Simulation summary

Q: What does r²SCAN give for CuAu2Sr(10-10) (R-3m, no. 166) (slab thickness = 10.2 Å)?
A: The vacuum work function is 3.54 eV.

Task: estimate the GGA-PBEsol result for the (001) surface of La2PdAs (Cmcm) (8.7 Å film).
Answer: vacuum work function 3.04 eV

Q: What does HSE give for a (100) film of Ta4Ga2C (about 7 Å thick (on the ordered crystal's own axes), with Nb for the outermost Ta)?
A: The vacuum work function is 4.23 eV.

Task: estimate the GGA-PBEsol result for the (100) surface of LaPtBN (P4/nmm) (3.8 Å film).
Answer: vacuum work function 3.02 eV

Task: estimate the AM05 result for Sn2CuAuPd(11-20) (P3m1, no. 156) (slab thickness = 8.8 Å).
Answer: vacuum work function 4.31 eV

Q: What does r²SCAN+D3(BJ)-ATM give for ZnAg4Sc5(101) (P4/mmm, no. 123) (slab thickness = 9.9 Å)?
A: The vacuum work function is 3.54 eV.

Q: What does HISS give for the (10-10) surface of Mg3RhAg2 (P-3m1) (3.9 Å film) (remark: doubtful)?
A: The vacuum work function is 3.26 eV.

Task: estimate the rVV10 result for a freestanding sheet of CoCr3Te8 (C2/m, no. 12) (2-layer-thick film).
Answer: vacuum work function 5.11 eV

Task: estimate the DFT-LDA result for PtRuP(110) (F-43m, no. 216) (slab thickness = 11.8 Å).
Answer: vacuum work function 5.20 eV

Task: estimate the DFT-LDA result for the (110) surface of TiFeCuAl (F-43m) (16.6 Å film).
Answer: vacuum work function 4.51 eV

Q: What does DFT-LDA give for Cu2Ag(11-20) (P-3m1, no. 164) (slab thickness = 4.0 Å)?
A: The vacuum work function is 4.57 eV.

Task: estimate the GGA-PBEsol result for ZnAuNi2(100) (I-4m2, no. 119) (slab thickness = 5.6 Å).
Answer: vacuum work function 4.94 eV

Q: What does HSE give for the (11-20) surface of SrAuAg2 (R3m) (7.0 Å film) (remark: doubtful)?
A: The vacuum work function is 3.68 eV.

Task: estimate the N12 result for the (10-10) surface of LaRhSn (P-62m) (19.3 Å film).
Answer: vacuum work function 2.36 eV

Task: estimate the r²SCAN result for MoW2Ta(110) (P4mm, no. 99) (slab thickness = 6.7 Å).
Answer: vacuum work function 4.79 eV

Q: What does GGA-PBEsol give for a (110) slab of Ir4Mg (approx. thickness: 13 Å, orientation: {210} (parent cubic basis), substitution: Pt for outermost Ir)?
A: The vacuum work function is 5.31 eV.

Task: estimate the WC result for the (001) surface of BaAuGa2 (Cmcm) (10.8 Å film).
Answer: vacuum work function 2.74 eV

Task: estimate the r²SCAN+SOC result for CuIr(101) (P4/nmm, no. 129) (slab thickness = 10.1 Å).
Answer: vacuum work function 5.02 eV

Q: What does SG4 give for Sn2CuLa8(010) (P-1, no. 2) (slab thickness = 19.3 Å)?
A: The vacuum work function is 3.06 eV.

Q: What does EV93 give for InLiF3(010) (P-1, no. 2) (slab thickness = 9.5 Å)?
A: The vacuum work function is 5.04 eV.

Task: estimate the r²SCAN result for a (100) slab of Ni5Pd7 (about 11 Å thick, with gold in place of the outermost nickel).
Answer: vacuum work function 4.97 eV

Q: What does rev-vdW-DF2 give for a freestanding sheet of In2ZnS4 (P63mc, no. 186) (number of layers: 1) (remark: doubtful)?
A: The vacuum work function is 6.68 eV.

Q: What does HISS give for Mn2NbHf(110) (Fm-3m, no. 225) (slab thickness = 6.5 Å) (remark: doubtful)?
A: The vacuum work function is 4.34 eV.

Task: estimate the HISS result for Co3Ru(11-20) (P-6m2, no. 187) (slab thickness = 6.4 Å) (remark: doubtful).
Answer: vacuum work function 4.26 eV